With DFT-r2SCAN, we obtain for the (10-1) face of Rb2K4O (P21/m, No. 11) (remark: perhaps lowered by a distortion) a surface energy σ of 0.11 J/m².

With DFT-r2SCAN, we obtain for the (10-10) face of Re2C (P63/mmc, No. 194) a surface energy σ of 3.84 J/m².

Calculations on the (131) surface of PtSi2P2 (C2/c) with DFT-r2SCAN yield a surface energy σ of 0.98 J/m².

With DFT-r2SCAN, we obtain for the (310) surface of CsGeBi (C2221) (remark: perhaps lowered by a distortion) a surface energy σ of 0.18 J/m².

Calculations on the (001) face of CsCuGeSe3 (P2221, No. 17) with DFT-r2SCAN yield a surface energy σ of 0.27 J/m².

Calculations on the (100) surface of Re2SeS3 (P-1) with r2SCAN+rVV10 yield a surface energy σ of 0.18 J/m².

Calculations on the (11-1) face of TlHg2Cl5 (P21/m, No. 11) with r2SCAN+rVV10 yield a surface energy σ of 0.25 J/m².

Calculations on the (310) face of KSr3Ta4O12 (Im-3, No. 204) with DFT-r2SCAN yield a surface energy σ of 1.23 J/m².

Calculations on the (121) face of Ag2MgSiTe4 (I-4, No. 82) with r2SCAN+rVV10 (remark: may be polar) yield a surface energy σ of 0.47 J/m².

Calculations on the (103) face of LiBaYCd3Sb4 (P21/m, No. 11) with DFT-r2SCAN yield a surface energy σ of 0.48 J/m².

With DFT-r2SCAN, we obtain for the (211) surface of ScGa3H (Pm-3m) a surface energy σ of 0.51 J/m².

Calculations on the (21-1) surface of HgZn2Be7Te10 (C2) with r2SCAN+rVV10 yield a surface energy σ of 0.49 J/m².

Calculations on the (112) face of Ta5W4B2 (P4/mbm, No. 127) with DFT-r2SCAN yield a surface energy σ of 3.32 J/m².

With DFT-PBEsol, we obtain for the (010) face of Ca2ReC2 (Pnma, No. 62) a surface energy σ of 1.10 J/m².

Calculations on the (101) face of ordered Mg0.5Zn0.5Br2 (I41cd, No. 110) with DFT-r2SCAN (remark: may be polar) yield a surface energy σ of 0.22 J/m².

With DFT-r2SCAN, we obtain for the (110) face of Ce3Be3Al2O12 (Ia-3d, No. 230) (remark: may be polar) a surface energy σ of 1.43 J/m².

With DFT-r2SCAN, we obtain for the (001) face of VS2 (I-4m2, No. 119) (remark: perhaps lowered by a distortion) a surface energy σ of 0.22 J/m².

Calculations on the (20-1) face of Bi3S4Br (C2/m, No. 12) with DFT-r2SCAN (remark: perhaps lowered by a distortion) yield a surface energy σ of 0.12 J/m².

With DFT-r2SCAN, we obtain for the (110) face of Rb2Ba2Mg7Ga4F24 (Fd-3m, No. 227) (remark: perhaps lowered by a distortion) a surface energy σ of 0.66 J/m².

Calculations on the (100) face of CsRbTlAsTe3 (P213, No. 198) with r2SCAN+rVV10 yield a surface energy σ of 0.24 J/m².

With DFT-r2SCAN, we obtain for the (100) surface of ZrNiBi (F-43m) (no spin) a surface energy σ of 1.02 J/m².

Calculations on the (110) surface of ZnCoS2 (Pmc21) with DFT-r2SCAN yield a surface energy σ of 0.65 J/m².

With DFT-r2SCAN, we obtain for the (110) face of GdAgTi2O6 (Pmn21, No. 31) a surface energy σ of 1.06 J/m².

Calculations on the (112) face of (S4)(S6)(As4O6)2 (Cm, No. 8) with r2SCAN+rVV10 yield a surface energy σ of 0.11 J/m².